Simulation summary

a-SiO2 with OH coverage of 4.1 nm⁻², Cl atom (in Cl4Si2; bonded to Si; one of 4 alike) of the adsorbed product of the step O-H* + O-Si(SiCl3)Cl2* → (O)2Si(SiCl3)Cl* + HCl (earlier: Si2Cl6 binds at O-H and loses Cl as HCl; SiCl3 = trichlorosilyl), surface coverage 0.69 nm⁻²
functional: PBEsol ΔSCF on r2SCAN+rVV10 geometries
remark: not checked against measurements; one small patch, and a learned potential made the glass; the surface is metastable, as it has a lower form; the product may have lower forms
core-level Cl 2p3/2 binding-energy shift (relative to Cl bonded to Si in gaseous Si2Cl6): -0.75 eV